the gas-phase addition MoOF4 + NH3 → Mo(NH2)(OH)F4 / transition-state theory with Eckart tunneling on r2SCAN-D4//ωB97X-D3(BJ) (ωB97X-V for some structures) (remark: not checked against measurements; may be far slower at low pressure) / log10 of the high-pressure-limit rate constant (cm³ molecule⁻¹ s⁻¹) at 100 °C: -30.5 / log10 of the high-pressure-limit rate constant (cm³ molecule⁻¹ s⁻¹) at 200 °C: -26.9 / log10 of the high-pressure-limit rate constant (cm³ molecule⁻¹ s⁻¹) at 300 °C: -24.5 / log10 of the high-pressure-limit rate constant (cm³ molecule⁻¹ s⁻¹) at 400 °C: -22.7
the gas-phase protolysis Rh(C2H4)2(acac) + HCOOH → Rh(C2H4)2(HCOO) + Hacac, Hacac: acetylacetone (enol), acac: acetylacetonate / transition-state theory with Eckart tunneling on r2SCAN-D4//ωB97X-D3(BJ) (remark: the same calculation in ωB97M-V missed its lab check on rates) / log10 of the high-pressure-limit rate constant (cm³ molecule⁻¹ s⁻¹) at 100 °C: -14.3 / log10 of the high-pressure-limit rate constant (cm³ molecule⁻¹ s⁻¹) at 200 °C: -13.4 / log10 of the high-pressure-limit rate constant (cm³ molecule⁻¹ s⁻¹) at 300 °C: -13.5 / log10 of the high-pressure-limit rate constant (cm³ molecule⁻¹ s⁻¹) at 400 °C: -13.6
the gas-phase oxidative addition Rh(Me-amd)(CO)2 + NH3 → RhH(Me-amd)(NH2)(CO)2, Me-amd: N,N'-dimethylacetamidinate / transition-state theory with Eckart tunneling on PW6B95-D3(BJ)//ωB97X-D3(BJ) (remark: the same calculation in ωB97M-V missed its lab check on rates; may be far slower at low pressure) / log10 of the high-pressure-limit rate constant (cm³ molecule⁻¹ s⁻¹) at 100 °C: -39.2 / log10 of the high-pressure-limit rate constant (cm³ molecule⁻¹ s⁻¹) at 200 °C: -33.8 / log10 of the high-pressure-limit rate constant (cm³ molecule⁻¹ s⁻¹) at 300 °C: -30.3 / log10 of the high-pressure-limit rate constant (cm³ molecule⁻¹ s⁻¹) at 400 °C: -27.7
the gas-phase reaction SiCl(CH3)3 + Si(O)(OSiH3)3 → SiCl(CH2)(CH3)2 + Si(OH)(OSiH3)3, second reactant: a molecular model of a non-bridging oxygen, which is an Si-O radical; surface modeled: silica / transition-state theory with Eckart tunneling on PW6B95-D3(BJ)//ωB97X-D3(BJ) (remark: not checked against measurements; overstated, as the saddle lies below the reactants) / log10 of the high-pressure-limit rate constant (cm³ molecule⁻¹ s⁻¹) at 100 °C: -13.4 / log10 of the high-pressure-limit rate constant (cm³ molecule⁻¹ s⁻¹) at 200 °C: -14.1 / log10 of the high-pressure-limit rate constant (cm³ molecule⁻¹ s⁻¹) at 300 °C: -14.5 / log10 of the high-pressure-limit rate constant (cm³ molecule⁻¹ s⁻¹) at 400 °C: -14.8
the gas-phase addition WOF4 + H2 → WH(OH)F4 / transition-state theory with Eckart tunneling on r2SCAN-D4//ωB97X-D3(BJ) (remark: not checked against measurements; may be far slower at low pressure) / log10 of the high-pressure-limit rate constant (cm³ molecule⁻¹ s⁻¹) at 100 °C: -36.6 / log10 of the high-pressure-limit rate constant (cm³ molecule⁻¹ s⁻¹) at 200 °C: -31.5 / log10 of the high-pressure-limit rate constant (cm³ molecule⁻¹ s⁻¹) at 300 °C: -28.1 / log10 of the high-pressure-limit rate constant (cm³ molecule⁻¹ s⁻¹) at 400 °C: -25.6
the gas-phase protolysis Pt(CH2CHCH2)2 + HCl → Pt(CH2CHCH2)Cl + CH3CHCH2 / transition-state theory with Eckart tunneling on r2SCAN-D4//ωB97X-D3(BJ) (remark: the same calculation in ωB97M-V missed its lab check on rates; a lower saddle may exist) / log10 of the high-pressure-limit rate constant (cm³ molecule⁻¹ s⁻¹) at 100 °C: -21.1 / log10 of the high-pressure-limit rate constant (cm³ molecule⁻¹ s⁻¹) at 200 °C: -19.4 / log10 of the high-pressure-limit rate constant (cm³ molecule⁻¹ s⁻¹) at 300 °C: -18.2 / log10 of the high-pressure-limit rate constant (cm³ molecule⁻¹ s⁻¹) at 400 °C: -17.4
addition reaction MoO2Cl2 + SiH2Cl2 → MoO(SiH2ClO)Cl3 in the gas phase / transition-state theory with Eckart tunneling on CCSD(T)//ωB97X-D3(BJ) (remark: not checked against measurements; may be far slower at low pressure; its basis overbinds saddles with such heavy atoms, so the barrier is probably too low) / log10 of the high-pressure-limit rate constant (cm³ molecule⁻¹ s⁻¹) at 100 °C: -27.3 / log10 of the high-pressure-limit rate constant (cm³ molecule⁻¹ s⁻¹) at 200 °C: -24.7 / log10 of the high-pressure-limit rate constant (cm³ molecule⁻¹ s⁻¹) at 300 °C: -23.1 / log10 of the high-pressure-limit rate constant (cm³ molecule⁻¹ s⁻¹) at 400 °C: -21.9
the gas-phase ligand exchange BCl3 + SiH3N(CH3)2 → BCl2N(CH3)2 + SiH3Cl / transition-state theory with Eckart tunneling on CCSD(T)//ωB97X-D3(BJ) (remark: not checked against measurements; overstated, as the saddle lies below the reactants) / log10 of the high-pressure-limit rate constant (cm³ molecule⁻¹ s⁻¹) at 100 °C: -12.9 / log10 of the high-pressure-limit rate constant (cm³ molecule⁻¹ s⁻¹) at 200 °C: -13.5 / log10 of the high-pressure-limit rate constant (cm³ molecule⁻¹ s⁻¹) at 300 °C: -13.8 / log10 of the high-pressure-limit rate constant (cm³ molecule⁻¹ s⁻¹) at 400 °C: -14.0
gas-phase reaction HfI4 + B(OH)(OSiH3)2 → Hf(OB(OSiH3)2)I3 + HI, second reactant: a molecular model of boron's hydroxyl; surface modeled: silica / transition-state theory with Eckart tunneling on r2SCAN-D4//ωB97X-D3(BJ) (remark: not checked against measurements; another of the model's groups binds in the highest saddle, which may lie too low) / log10 of the high-pressure-limit rate constant (cm³ molecule⁻¹ s⁻¹) at 100 °C: -16.8 / log10 of the high-pressure-limit rate constant (cm³ molecule⁻¹ s⁻¹) at 200 °C: -16.6 / log10 of the high-pressure-limit rate constant (cm³ molecule⁻¹ s⁻¹) at 300 °C: -16.4 / log10 of the high-pressure-limit rate constant (cm³ molecule⁻¹ s⁻¹) at 400 °C: -16.2
gas-phase protolysis Ti(N(CH3)2)4 + NH3 → Ti(N(CH3)2)3(NH2) + HN(CH3)2 / transition-state theory with Eckart tunneling on ωB97M-V//ωB97X-D3(BJ) (remark: this method missed its lab check on rates) / log10 of the high-pressure-limit rate constant (cm³ molecule⁻¹ s⁻¹) at 100 °C: -21.5 / log10 of the high-pressure-limit rate constant (cm³ molecule⁻¹ s⁻¹) at 200 °C: -20.0 / log10 of the high-pressure-limit rate constant (cm³ molecule⁻¹ s⁻¹) at 300 °C: -18.9 / log10 of the high-pressure-limit rate constant (cm³ molecule⁻¹ s⁻¹) at 400 °C: -18.1
the gas-phase oxidative addition Co(CO)2(NO) + H2O → CoH(OH)(CO)2(NO) / transition-state theory with Eckart tunneling on r2SCAN-D4//ωB97X-D3(BJ) (remark: the same calculation in ωB97M-V missed its lab check on rates; spin-contaminated; may be far slower at low pressure) / log10 of the high-pressure-limit rate constant (cm³ molecule⁻¹ s⁻¹) at 100 °C: -27.6 / log10 of the high-pressure-limit rate constant (cm³ molecule⁻¹ s⁻¹) at 200 °C: -24.6 / log10 of the high-pressure-limit rate constant (cm³ molecule⁻¹ s⁻¹) at 300 °C: -22.6 / log10 of the high-pressure-limit rate constant (cm³ molecule⁻¹ s⁻¹) at 400 °C: -21.1
homogeneous gas-phase silylation step SiH(CH3)3 + Si2H6 → CH3SiH(CH3)SiH3 + SiH3CH3 / transition-state theory with Eckart tunneling on PW6B95-D3(BJ)//ωB97X-D3(BJ) (remark: not checked against measurements) / log10 of the high-pressure-limit rate constant (cm³ molecule⁻¹ s⁻¹) at 100 °C: -61.1 / log10 of the high-pressure-limit rate constant (cm³ molecule⁻¹ s⁻¹) at 200 °C: -51.4 / log10 of the high-pressure-limit rate constant (cm³ molecule⁻¹ s⁻¹) at 300 °C: -45.0 / log10 of the high-pressure-limit rate constant (cm³ molecule⁻¹ s⁻¹) at 400 °C: -40.4
gas-phase reaction Ru(C2H5)Cp(CO)2 + SiCl(OSiH3)3 → RuCpCl(CO)2 + Si(OSiH3)3(CH2CH3), second reactant: a molecular model of a chloride; surface modeled: silica / transition-state theory with Eckart tunneling on PBE0-D3(BJ)//ωB97X-D3(BJ) (remark: not checked against measurements) / log10 of the high-pressure-limit rate constant (cm³ molecule⁻¹ s⁻¹) at 100 °C: -41.0 / log10 of the high-pressure-limit rate constant (cm³ molecule⁻¹ s⁻¹) at 200 °C: -36.1 / log10 of the high-pressure-limit rate constant (cm³ molecule⁻¹ s⁻¹) at 300 °C: -32.9 / log10 of the high-pressure-limit rate constant (cm³ molecule⁻¹ s⁻¹) at 400 °C: -30.6
addition reaction WOCl4 + SiH4 → W(SiH3)(OH)Cl4 in the gas phase / transition-state theory with Eckart tunneling on r2SCAN-D4//ωB97X-D3(BJ) (remark: not checked against measurements; may be far slower at low pressure) / log10 of the high-pressure-limit rate constant (cm³ molecule⁻¹ s⁻¹) at 100 °C: -39.3 / log10 of the high-pressure-limit rate constant (cm³ molecule⁻¹ s⁻¹) at 200 °C: -34.0 / log10 of the high-pressure-limit rate constant (cm³ molecule⁻¹ s⁻¹) at 300 °C: -30.3 / log10 of the high-pressure-limit rate constant (cm³ molecule⁻¹ s⁻¹) at 400 °C: -27.7
gas-phase reaction BCl3 + (CH3)2NNH2 → BCl2NHN(CH3)2 + HCl / transition-state theory with Eckart tunneling on PBE0-D3(BJ)//ωB97X-D3(BJ) (remark: the same calculation in ωB97M-V missed its lab check on rates) / log10 of the high-pressure-limit rate constant (cm³ molecule⁻¹ s⁻¹) at 100 °C: -15.3 / log10 of the high-pressure-limit rate constant (cm³ molecule⁻¹ s⁻¹) at 200 °C: -15.2 / log10 of the high-pressure-limit rate constant (cm³ molecule⁻¹ s⁻¹) at 300 °C: -15.1 / log10 of the high-pressure-limit rate constant (cm³ molecule⁻¹ s⁻¹) at 400 °C: -15.0
gas-phase reaction Co(CH2CHCH2)(CO)3 + N2H4 → Co(NH2NH)(CO)3 + CH3CHCH2 / transition-state theory with Eckart tunneling on PBE0-D3(BJ)//ωB97X-D3(BJ) (remark: the same calculation in ωB97M-V missed its lab check on rates) / log10 of the high-pressure-limit rate constant (cm³ molecule⁻¹ s⁻¹) at 100 °C: -26.0 / log10 of the high-pressure-limit rate constant (cm³ molecule⁻¹ s⁻¹) at 200 °C: -23.6 / log10 of the high-pressure-limit rate constant (cm³ molecule⁻¹ s⁻¹) at 300 °C: -22.0 / log10 of the high-pressure-limit rate constant (cm³ molecule⁻¹ s⁻¹) at 400 °C: -20.8
gas-phase ligand-exchange reaction TiF4 + SiH2Cl2 → TiClF3 + SiH2ClF / transition-state theory with Eckart tunneling on PW6B95-D3(BJ)//ωB97X-D3(BJ) (remark: not checked against measurements) / log10 of the high-pressure-limit rate constant (cm³ molecule⁻¹ s⁻¹) at 100 °C: -22.7 / log10 of the high-pressure-limit rate constant (cm³ molecule⁻¹ s⁻¹) at 200 °C: -20.9 / log10 of the high-pressure-limit rate constant (cm³ molecule⁻¹ s⁻¹) at 300 °C: -19.7 / log10 of the high-pressure-limit rate constant (cm³ molecule⁻¹ s⁻¹) at 400 °C: -18.8
bimolecular gas-phase abstraction step OH + Al(CH3)2Cl → H2O + Al(CH2)(CH3)Cl / transition-state theory with Eckart tunneling on ωB97M-V//ωB97X-D3(BJ) (remark: in ωB97M-V at 300 °C it's limited by collisions, so only an upper bound; overstated, as the saddle lies below the reactants; the pair may be trapped as a complex) / log10 of the high-pressure-limit rate constant (cm³ molecule⁻¹ s⁻¹) at 100 °C: -9.2 / log10 of the high-pressure-limit rate constant (cm³ molecule⁻¹ s⁻¹) at 200 °C: -9.2 / log10 of the high-pressure-limit rate constant (cm³ molecule⁻¹ s⁻¹) at 300 °C: -9.1 / log10 of the high-pressure-limit rate constant (cm³ molecule⁻¹ s⁻¹) at 400 °C: -9.1
gas-phase reaction Ru(C2H5)Cp(CO) + Si(OH)(NH2)3 → RuH(OSi(NH2)3)(C2H5)Cp(CO), second reactant: a molecular model of a silanol on nitride; surface modeled: silicon nitride / transition-state theory with Eckart tunneling on PW6B95-D3(BJ)//ωB97X-D3(BJ) (remark: not checked against measurements) / log10 of the high-pressure-limit rate constant (cm³ molecule⁻¹ s⁻¹) at 100 °C: -28.4 / log10 of the high-pressure-limit rate constant (cm³ molecule⁻¹ s⁻¹) at 200 °C: -25.9 / log10 of the high-pressure-limit rate constant (cm³ molecule⁻¹ s⁻¹) at 300 °C: -24.2 / log10 of the high-pressure-limit rate constant (cm³ molecule⁻¹ s⁻¹) at 400 °C: -23.0
the gas-phase abstraction Ru(dmbd)(CO)3 + H → Ru(CH3C(CH2)C(CH2)CH2)(CO)3 + H2, dmbd: 2,3-dimethylbutadiene / transition-state theory with Eckart tunneling on ωB97M-V//ωB97X-D3(BJ) (remark: not checked against measurements) / log10 of the high-pressure-limit rate constant (cm³ molecule⁻¹ s⁻¹) at 100 °C: -15.2 / log10 of the high-pressure-limit rate constant (cm³ molecule⁻¹ s⁻¹) at 200 °C: -14.4 / log10 of the high-pressure-limit rate constant (cm³ molecule⁻¹ s⁻¹) at 300 °C: -13.7 / log10 of the high-pressure-limit rate constant (cm³ molecule⁻¹ s⁻¹) at 400 °C: -13.2
gas-phase protolysis Rh(C2H4)2Cp + HI → Rh(C2H4)2I + CpH / transition-state theory with Eckart tunneling on r2SCAN-D4//ωB97X-D3(BJ) (remark: the same calculation in ωB97M-V missed its lab check on rates) / log10 of the high-pressure-limit rate constant (cm³ molecule⁻¹ s⁻¹) at 100 °C: -20.9 / log10 of the high-pressure-limit rate constant (cm³ molecule⁻¹ s⁻¹) at 200 °C: -19.4 / log10 of the high-pressure-limit rate constant (cm³ molecule⁻¹ s⁻¹) at 300 °C: -18.5 / log10 of the high-pressure-limit rate constant (cm³ molecule⁻¹ s⁻¹) at 400 °C: -17.8
bimolecular gas-phase abstraction step H + HfCl4 → HfCl3 + HCl / transition-state theory with Eckart tunneling on CCSD(T)//ωB97X-D3(BJ) (remark: not checked against measurements; strong spin-orbit coupling is left out; its basis overbinds saddles with such heavy atoms, so the barrier is probably too low) / log10 of the high-pressure-limit rate constant (cm³ molecule⁻¹ s⁻¹) at 100 °C: -20.4 / log10 of the high-pressure-limit rate constant (cm³ molecule⁻¹ s⁻¹) at 200 °C: -18.1 / log10 of the high-pressure-limit rate constant (cm³ molecule⁻¹ s⁻¹) at 300 °C: -16.6 / log10 of the high-pressure-limit rate constant (cm³ molecule⁻¹ s⁻¹) at 400 °C: -15.5
homogeneous gas-phase silylation step MoF5 + SiH4 → Mo(SiH3)F4 + HF / transition-state theory with Eckart tunneling on CCSD(T)//ωB97X-D3(BJ) (remark: not checked against measurements; its basis overbinds saddles with such heavy atoms, so the barrier is probably too low) / log10 of the high-pressure-limit rate constant (cm³ molecule⁻¹ s⁻¹) at 100 °C: -32.7 / log10 of the high-pressure-limit rate constant (cm³ molecule⁻¹ s⁻¹) at 200 °C: -28.6 / log10 of the high-pressure-limit rate constant (cm³ molecule⁻¹ s⁻¹) at 300 °C: -25.8 / log10 of the high-pressure-limit rate constant (cm³ molecule⁻¹ s⁻¹) at 400 °C: -23.9
gas-phase reaction Mo(cyclo[CH2CHCHCHCHCHCH])(CO)2 + cyclo[NHSiH2NHSiH2] → MoH(cyclo[CH2CHCHCHCHCHCH])(cyclo[NSiH2NHSiH2])(CO)2, second reactant: a molecular model of a silazane ring of two Si; surface modeled: silicon nitride / transition-state theory with Eckart tunneling on r2SCAN-D4//ωB97X-D3(BJ) (remark: not checked against measurements; a structure keeps a stray imaginary mode) / log10 of the high-pressure-limit rate constant (cm³ molecule⁻¹ s⁻¹) at 100 °C: -13.9 / log10 of the high-pressure-limit rate constant (cm³ molecule⁻¹ s⁻¹) at 200 °C: -14.2 / log10 of the high-pressure-limit rate constant (cm³ molecule⁻¹ s⁻¹) at 300 °C: -14.3 / log10 of the high-pressure-limit rate constant (cm³ molecule⁻¹ s⁻¹) at 400 °C: -14.4